Computed values

HSE06 gives the (110) surface of CrPd8 in I4/mmm (11.6 Å film) (remark: not the ground state) an E$_{vac}$ − E$_{F}$ of 5.0 eV.

HSE06 gives Mg4AuCu2Ga in C2/m an average volume per atom of 17 Å³ per atom.

r2SCAN+SOC predicts that the La$_{2}$Mg(001) surface in Cmcm (8.6 Å film) (remark: doubtful: the cells may differ in a second way, such as a distortion that only some of them made, so their differences needn't come from the stated change) has a mean density of states in a window of roughly ±0.2 eV centred on E$_{F}$ of 1.530 states/eV per atom.

r2SCAN gives Al$_{4}$GaN$_{5}$ in I4/m an average volume per atom of 8 Å³ per atom.

PBEsol gives the MnW$_{2}$Ti(100) surface in P4/nmm (4.3 Å film) a calculated band gap E$_{g}$ of 0.0 eV.

r2SCAN predicts that the In$_{2}$Ag$_{2}$Au$_{3}$(100) surface in C2/m (9.2 Å film) (remark: doubtful: it includes the strain energy of another functional's geometry) has an E$_{surf}$ of 0.8 J/m².

LDA gives a 2D slab of AgBrCl in Cm (1 layer) a mean density of states in a window of roughly ±0.2 eV centred on E$_{F}$ of 0.983 states/eV per atom.

PBEsol gives a boron-on-silicon substitution (BSi) in CoCs$_{2}$SiO$_{4}$ in Cmc2$_{1}$ (1 in 4) a net spin magnetisation per cell of 13 μB and a largest single-site spin moment (m$_{max}$) of 2.467 μB.

r2SCAN+SOC predicts that a neutral Hf-on-Zr antisite (next to 6 Bi, 2 Hf and 2 Zr) in HfZr3Bi4 in Pmmn (32-atom cell) has a mean density of states in a window of roughly ±0.4 eV centred on E$_{F}$ of 0.566 states/eV per atom.

HSE06 gives neutral antisite calcium on the manganese sublattice (CaMn) in WMnCa$_{2}$N$_{4}$ in Pmn2$_{1}$ (32-atom cell) an average outward breathing displacement of the defect's nearest neighbours of 0.180 angstrom and a maximum host-atom displacement of 0.264 angstrom.

PBEsol+DMFT gives CoFe$_{3}$Mn in I4mm a maximum PM-phase persistent d-shell moment of 2.002 μB and a largest instantaneous d-electron local moment of 2.606 μB.

HSE06 gives the Nb$_{2}$Hf$_{2}$CN$_{2}$(100) surface in Imm2 (11.0 Å film) (remark: doubtful: it includes the strain energy of another functional's geometry) an E$_{surf}$ of 1.7 J/m².

PET-OMAD-S (machine-learned potential) gives B5N2P2As in I-4m2 a formation energy from the elements of -0.2 eV atom⁻¹.

PBEsol predicts that Zn$_{2}$YbAs$_{2}$ in P$\bar{3}$m1 has a mean density of states in a window of roughly ±0.2 eV centred on E$_{F}$ of 1.129 states/eV per atom.

PBEsol predicts that the Ni$_{3}$Nb$_{2}$Si Laves phase(10$\bar{1}$0) surface (4.2 Å film) has a calculated band gap E$_{g}$ of 0.0 eV.

PBEsol gives a bismuth-on-arsenic substitution (BiAs) in FeLiAs$_{2}$O$_{7}$ in C2 (1 in 6) a lattice parameter a of 6.700 angstrom, a b of 8.225 angstrom, a length of lattice vector c of 4.889 angstrom, an avg. dopant–NN distance (4 neighbors) of 2.049 angstrom and a relative variation of the volume per atom of 1.425 %.